DFT results

Within PBEsol, NiPdGe2 in Pmn2_1 is found to have a calculated bandgap energy of 0.00 eV.

A film, in (110) orientation, of AGS (film thickness ~8 Å, plane indexed on the ordered lattice, Te replacing the outermost S atoms) was studied in r²SCAN, where its E_vac − E_CBM equals 3.68 eV.

Within PBE, a neutral Ta vacancy in ScTaO4 in I41md (36-atom cell, from the pure elements) is found to have a defect formation energy of 17.50 eV.

The neutral point defect V_O (site 1 of 3) in RuIr3O8 in Cmmm (24-atom host supercell) was studied in PBE, where its mean radial displacement of the defect's first coordination shell (positive outward) equals -0.131 Å and its maximum atomic displacement in the host lattice equals 0.199 Å.

Within PW91, W4Cr(0001) surface in R-3m (slab thickness = 4.5 Å) is found to have a calculated bandgap energy of 0.00 eV.

RuCo2 in P-3m1 was studied in AM05, where its net spin moment equals 0.97 μB per atom.

The neutral point defect V_Zn in ordered Mg0.75Zn0.25O in Pm-3m (32-atom host supercell) was studied in revTPSS, where its highest spin magnetic moment among all atomic sites equals 0.134 μ_B.

The point defect Ge_B in NaMgBO3 in C2/c (1/6 substitution) was studied in PBE, where its calculated widest gap in the density of states around E_F equals 2.041 eV and its calculated energy gap between occupied and unoccupied states equals 0.668 eV.

A 2D form of CdI2-type hafnium diselenide (2 ML) was studied in PBE+D3(BJ), where its cleavage energy equals 0.45 J/m².

ordered PdGe0.5Si0.5(100) surface in Pmn2_1 (slab thickness = 5.2 Å) was studied in PBE, where its vacuum work function equals 4.49 eV.

TiVO4(010) surface in Cmmm (slab thickness = 9.8 Å) was studied in PBEsol, where its γ_surf equals 0.53 J/m².

Within LDA, the (11-20) surface of AuGaTe2 in P3m1 (4.4 Å film) is found to have a γ_surf of 0.22 J/m².